Simulation summary

## MoCl4* + Si* → MoCl3* + SiCl* at the Si-terminated (112) facet of tetragonal MoSi2 with 16.9 Si per nm² already preadsorbed, supercell area of 1.24 nm²
rev-vdW-DF2 results
remark: this method missed its lab check on clean surfaces' barriers; the surface itself rearranges; the layer rearranges into a lower form than its reference; the layer has a lower arrangement that the search missed
activation energy E_a (reference: reactants adsorbed separately): 0.61 eV

## reaction Hf(CH3O)(MeCp)2(CH3)* + H* → Hf(MeCp)2(CH3)* + CH3OH* on Hf/N-terminated HfN(100)
RPBE//rev-vdW-DF2 results
remark: the barrier may be far too high, as the path may not begin at the reactant's lowest pose
activation energy E_a (reference: reactants adsorbed separately): 2.98 eV

## O* + NH* → N* + OH* on Rh(100)
r2SCAN+rVV10//rev-vdW-DF2 results
remark: the same calculation in rev-vdW-DF2 missed its lab check
activation energy E_a (reference: reactants adsorbed separately): 1.23 eV

## elementary step cyclo[C(CO)CHCHCHCH]* + O* -> cyclo[C(CO)CCHCHCH]* + OH* on the Pt(111) surface
r2SCAN+rVV10//rev-vdW-DF2 results
remark: the same calculation in rev-vdW-DF2 missed its lab check
activation energy E_a (reference: reactants adsorbed separately): 1.63 eV

## reaction Ti(N(CH3)2)2Cl2* + H* → Ti(N(CH3)2)2Cl* + HCl* on Si-terminated C54-TiSi2(111) precovered with 13.9 H per nm², supercell area of 1.36 nm²
rev-vdW-DF2 results
remark: this method missed its lab check on clean surfaces' barriers; the surface itself rearranges; the barrier may be too high, as the path starts above the reactants' lowest state; the layer rearranges into a higher form than its reference, and a lower one may exist; may include a further rebuilding of the surface
activation energy E_a (reference: reactants adsorbed separately): 2.23 eV

## the reaction Ru(dmbd)(CO)3* + O* → Ru(dmbd)(CO)2* + CO2* on Ru(10-15), dmbd: 2,3-dimethylbutadiene
RPBE//rev-vdW-DF2 results
remark: the barrier may be far too high, as the path may not begin at the reactant's lowest pose; only an estimate, as no saddle converged
activation energy E_a (reference: reactants adsorbed separately): 1.35 eV

## the reaction Sc(N(CH3)2)3* + H* → Sc(N(CH3)2)2* + HN(CH3)2* on Sc/Si-terminated ScSi(010) (axes c < a < b)
rev-vdW-DF2 results
remark: this method missed its lab check; the saddle is only one stage's, and another may be higher; DFT didn't follow the whole path
activation energy E_a (reference: reactants adsorbed separately): 1.74 eV

## the reaction ZrF4* + Al* → ZrF3* + AlF* on Al-terminated D023-ZrAl3(110)
rev-vdW-DF2 results
remark: this method missed its lab check; the saddle is only one stage's, and another may be higher; DFT didn't follow the whole path
activation energy E_a (reference: reactants adsorbed separately): 1.27 eV

## MoF5* + Al* → MoF4* + AlF* over Mo(110) at an Al precoverage of 14.3 per nm², supercell area of 1.12 nm²
RPBE//rev-vdW-DF2 results
remark: an adsorbed state may be short-lived; it may split as it lands
activation energy E_a (reference: reactants adsorbed separately): 0.46 eV

## CoH(PF3)4* + H* → Co(PF3)4* + H2* on CoSi2(111) (Si termination, precovered with 8.1 H per nm²), supercell area of 1.49 nm²
RPBE//rev-vdW-DF2 results
remark: the layer has a lower arrangement that the search missed; further bonds break past the saddle
activation energy E_a (reference: reactants adsorbed separately): 1.00 eV

## reaction Ni(tmeda)(C2H5)Cl* + H* → Ni(tmeda)Cl* + C2H6* on Al-terminated Ni2Al3(10-11), tmeda: tetramethylethylenediamine
RPBE//rev-vdW-DF2 results
remark: a bond is so stretched that an adsorbate may be little more than its pieces; a pose with a barely broken bond is lower
activation energy E_a (reference: reactants adsorbed separately): 1.37 eV

## reaction Al(CH3)3Cl* + RuCl(CO)3* → Ru(CH3)Cl(CO)3* + Al(CH3)2Cl* on the Al/Ru-terminated RuAl(110) surface
optB88-vdW//rev-vdW-DF2 results
remark: the same calculation in rev-vdW-DF2 missed its lab check; the barrier may be far too high, as the path may not begin at the reactant's lowest pose; only an estimate, as no saddle converged
activation energy E_a (reference: reactants adsorbed separately): 0.96 eV

## bimolecular surface step Ni(tmeda)Cl2* + B* → Ni(tmeda)Cl* + BCl* on Ni(111), tmeda: tetramethylethylenediamine
RPBE//rev-vdW-DF2 results
remark: the path may rise further; only an estimate, as no saddle converged
activation energy E_a (reference: reactants adsorbed separately): 0.46 eV

## the reaction WF6* + Si(CH3)3* → WF5* + SiF(CH3)3* on W(110)
optB88-vdW//rev-vdW-DF2 results
remark: the same calculation in rev-vdW-DF2 missed its lab check; an adsorbed state has a lower form, perhaps behind a barrier; the path may rise further; a lower path, on which other bonds change too, may exist; only an estimate, as no saddle converged; further bonds break past the saddle
activation energy E_a (reference: reactants adsorbed separately): 0.58 eV

## surface step Ir(chd)* + O* → Ir* + cyclo[CH(O)CHCH2CH2CHCH]* on the Ir(100) surface, chd: 1,3-cyclohexadiene
optB88-vdW//rev-vdW-DF2 results
remark: the same calculation in rev-vdW-DF2 missed its lab check; the saddle is only one stage's, and another may be higher; DFT didn't follow the whole path
activation energy E_a (reference: reactants adsorbed separately): 2.04 eV

## reaction H2O* + O* → 2 OH* on Al/Rh-terminated RhAl(110) precovered with 6.9 Al(CH3) per nm², supercell area of 1.01 nm²
RPBE//rev-vdW-DF2 results
remark: an adsorbed state may be short-lived; the surface itself rearranges; the layer rearranges into a higher form than its reference, and a lower one may exist
activation energy E_a (reference: reactants adsorbed separately): 1.18 eV

## the reaction H2* + Cl* → HCl* + H* on Si-terminated MnP-type RhSi(011) (axes b < a < c) precovered with 8.8 Cl per nm², 1.58 nm² cell
RPBE//rev-vdW-DF2 results
activation energy E_a (reference: reactants adsorbed separately): 0.63 eV
E_a of the reverse step, with the products adsorbed apart as the reference: 0.69 eV

## the reaction Si2H6* + Cl* → SiH3SiH2* + HCl* on Ni-terminated δ-Ni2Si(100) (axes b < a < c) precovered with 5.7 Cl per nm², 1.05 nm² cell
rev-vdW-DF2 results
remark: this method missed its lab check on clean surfaces' barriers; the layer rearranges into a higher form than its reference, and a lower one may exist; it may split as it lands
activation energy E_a (reference: reactants adsorbed separately): 1.49 eV

## reaction Pt(CH3)3(Cp)* + H* → Pt(CH3)2(Cp)* + CH4* on Si-terminated PtSi(011) (axes b < a < c) precovered with 2.5 H per nm², supercell area of 1.58 nm²
r2SCAN+rVV10//rev-vdW-DF2 results
remark: the same calculation in rev-vdW-DF2 missed its lab check on clean surfaces' barriers
activation energy E_a (reference: reactants adsorbed separately): 1.13 eV
transition-state destabilisation relative to the clean surface, both energies referenced to the gas (positive = less stable): 0.07 eV

## surface step HI* + O* → OH* + I* over Si/Ti-terminated Ti5Si3(0001)
optB88-vdW//rev-vdW-DF2 results
remark: the same calculation in rev-vdW-DF2 missed its lab check; the program warned about an electronic state; an adsorbed atom has sunk below the surface; the barrier may be far too high, as the path may not begin at the reactant's lowest pose
activation energy E_a (reference: reactants adsorbed separately): 0.75 eV

## the reaction SiH4* + Br* → SiH3* + HBr* on Si-terminated NbSi2(10-12) precovered with 6.5 Br per nm², 1.53 nm² cell
optB88-vdW//rev-vdW-DF2 results
remark: the same calculation in rev-vdW-DF2 missed its lab check on clean surfaces' barriers; the surface itself rearranges; the barrier may be too high, as the path starts above the reactants' lowest state; the layer rearranges into a higher form than its reference, and a lower one may exist
activation energy E_a (reference: reactants adsorbed separately): 2.20 eV
E_a of the reverse step, with the products adsorbed apart as the reference: 1.54 eV

## *Ta(CH3O)5 + *H → *Ta(CH3O)4 + *CH3OH step over N-terminated ε-phase TaN(10-11)
rev-vdW-DF2 results
remark: this method missed its lab check; the saddle is only one stage's, and another may be higher; DFT didn't follow the whole path
activation energy E_a (reference: reactants adsorbed separately): 2.14 eV

## reaction Ni(EtCp)* + H* → Ni* + EtCpH* on Al-terminated NiAl(100), EtCpH: 1-ethylcyclopentadiene
rev-vdW-DF2 results
remark: this method missed its lab check; the saddle is only one stage's, and another may be higher; DFT didn't follow the whole path; the saddle is mainly another motion than the bond's breaking
activation energy E_a (reference: reactants adsorbed separately): 1.82 eV

## the reaction Ti(CH3)Cl3* + Al* → Ti(CH3)Cl2* + AlCl* on Al-terminated Al3Ti(110)
r2SCAN+rVV10//rev-vdW-DF2 results
remark: the same calculation in rev-vdW-DF2 missed its lab check
activation energy E_a (reference: reactants adsorbed separately): 0.83 eV

## reaction Cu(CH3CH(CH2)CH3)* + H* → Cu* + CH3CH(CH3)CH3* on Al/Cu-terminated θ-CuAl2(101)
optB88-vdW//rev-vdW-DF2 results
remark: the same calculation in rev-vdW-DF2 missed its lab check; a bond is so stretched that an adsorbate may be little more than its pieces; the barrier may be far too high, as the path may not begin at the reactant's lowest pose; the path may not begin at the reactant's pose
activation energy E_a (reference: reactants adsorbed separately): 1.00 eV

## reaction Al(CH3)3I* + Cu* → Al(CH3)2I* + Cu(CH3)* on Cu(111)
RPBE//rev-vdW-DF2 results
remark: an adsorbate has partly split; the path may rise further; only an estimate, as no saddle converged
activation energy E_a (reference: reactants adsorbed separately): 0.50 eV